Calculated properties

ωB97M-V/SMD//B3LYP-D4 run on the second intermediate in the aqueous cleavage of the Sc-O bond of Sc(OH)F(H2O)-OSc(OH)2(H2O) (a cluster model of Sc2O3) by H2O2 (keeping its O-O bond), 3 further explicit waters, etchant at 1 mol/L, a path on which the metal first binds the new group; at this point: with the bond whole and a new group other than water on the metal finished: Sc–O(leaving group) Wiberg bond index = 0.47, IAO partial charge of the central Sc = 1.39 e, net atomic charge of the leaving O from IAO population analysis = -0.82 e
ωB97M-V/SMD//B3LYP-D4 run on the third intermediate in the aqueous cleavage of the Sc-O bond of ScF2(H2O)-OSc(OH)2(H2O) (a cluster model of Sc2O3) by HF2⁻, 3 further explicit waters, etchant at 1 mol/L, a path on which the metal first binds the new group; at this point: with the bond whole and a new group other than water on the metal finished: Sc–O(leaving group) Wiberg bond index = 0.20, IAO partial charge of the central Sc = 1.42 e, net atomic charge of the leaving O from IAO population analysis = -0.70 e